DFT results

formula & symmetry & method & calculated band gap [eV] \\
\hline
RhZr3S6 & R-3 & HSE06 hybrid DFT & 0.00 \\